compound & space group & system & theory & frequency at which the normalised accumulated lattice thermal conductivity reaches 50% [cm⁻¹] & frequency at which the normalised accumulated lattice thermal conductivity reaches 90% [cm⁻¹] \\
\hline
ordered ZnSnSb$_{1.5}$P$_{0.5}$ & C2 & calculated at 300 K & r2SCAN+rVV10 & 36 & 78 \\
BaZn3(BO3)2F2 & P-3 & at 300 K & DFT-r2SCAN & 56 & 186 \\
La$_{4}$MnOS$_{6}$ & P6$_{3}$mc & calculated at 300 K & DFT-r2SCAN & 43 & 189 \\
SrTa$_{4}$O$_{11}$ & P6$_{3}$22 & calculated at 300 K & DFT-r2SCAN & 61 & 254 \\
CaFe$_{2}$O$_{4}$ & Cmcm & calculated at 300 K & r2SCAN+U & 86 & 258 \\
HfZr$_{2}$S$_{6}$ & C2/m & calculated at 300 K & r2SCAN+rVV10 & 40 & 131 \\
ordered Ga$_{0.75}$Al$_{0.25}$N & P-43m & calculated at 300 K & DFT-r2SCAN & 107 & 174 \\
Ca$_{2}$P$_{2}$Se$_{6}$ & P2$_{1}$/c & calculated at 300 K & DFT-r2SCAN & 31 & 97 \\